Crystal & Symmetry & Method & Result \\
\hline
MnAgAu$_2$ & No. 119 & r2SCAN & shortest Ag–Au bond length 2.86 angstrom; shortest Mn–Au bond length 2.86 angstrom \\
Co$_3$AlSi$_5$ & No. 15 & r2SCAN & C46 -0.8 GPa \\
Cs$_2$TaI$_2$Cl$_4$ & No. 139 & r²SCAN+rVV10 & electron effective mass in the ab plane 2.8 m₀; electron effective mass along [001] 1.4 m₀ \\
Pd7Bi2Te2 & C2/m & r2SCAN & total DOS at the Fermi energy calculated with SOC 0.28 per eV per atom \\
CaGa2Se4 & I422 & r²SCAN+rVV10 & mean Ca Bader volume 15.1 Å^3; mean Ga Bader volume 13.2 Å^3; mean Se Bader volume 32.8 Å^3 \\
TiTaSn$_4$ & No. 140 & r2SCAN & shear modulus μ 46.6 GPa; Young's modulus 120 GPa; ν 0.29; mass density 8.64 g/cm3; bulk modulus 95.9 GPa; Ranganathan–Ostoja-Starzewski anisotropy index 0.15 \\
BaAuGe$_3$ & No. 107 & r2SCAN & barium 5d density of states at the Fermi energy per eV per barium atom 0.14; gold 5d density of states at the Fermi energy per eV per gold atom 0.060; germanium 4s density of states at the Fermi energy per eV per germanium atom 0.033; germanium 4p density of states at the Fermi energy per eV per germanium atom 0.26 \\
Zr$_6$ZnIn & No. 123 & r2SCAN & absolute value of eQV_zz/h at the indium nucleus 11.1 MHz; In NQR frequency ν$_{NQR}$ (highest line) 1.84 MHz \\
Sc2Ru5GeB2 & P4/mbm & r2SCAN & absolute value of eQV_zz/h at the germanium nucleus 36.7 MHz; Ge NQR frequency ν$_{NQR}$ (highest line) 6.11 MHz; electric field gradient V$_{zz}$ at B -0.08 ×10²¹ V/m²; electric field gradient asymmetry η at the boron nucleus 0.85; absolute value of eQV_zz/h at the boron nucleus 0.080 MHz; B NQR frequency ν$_{NQR}$ (highest line) 0.044 MHz \\
UCs$_{2}$S$_{4}$ & I4/mmm, tetragonal & r²SCAN+rVV10 & electron effective mass in the ab plane 1.6 m₀ \\
LuNiB$_4$ & No. 55 & r2SCAN & interband part of Im ε(ω) at a photon energy of 0.5 eV 53; interband part of Im ε(ω) at a photon energy of 0.75 eV 41; interband part of Im ε(ω) at a photon energy of 1 eV 24; interband part of Im ε(ω) at a photon energy of 1.25 eV 17; interband part of Im ε(ω) at a photon energy of 1.5 eV 13; interband part of Im ε(ω) at a photon energy of 2 eV 12 \\
BaPd$_2$Zn$_9$ & No. 141 & r2SCAN & average Bader charge of Ba 1.19 e; average Bader charge of Pd -0.82 e; average Bader charge of Zn 0.05 e \\